Computed values

FI$_{2}$La, free-standing 2D crystal
functional: LDA
CBM depth below vacuum: 4.07 eV

AgZn2AlSe4 in I-42m, (100) surface, 11.5 Å film
functional: vdW-DF-cx
CBM depth below vacuum: 4.55 eV

ordered In$_{0.25}$Ga$_{0.75}$Se, Al atom occupying a Ga lattice site (site 3 of 3) in a sheet, 1 of 12 replaced
functional: GGA-PBEsol
remark: doubtful
CBM depth below vacuum: 4.04 eV

B$_{2}$NP(100) surface in No. 115, 13.0 Å thin film
functional: r²SCAN
CBM depth below vacuum: 4.64 eV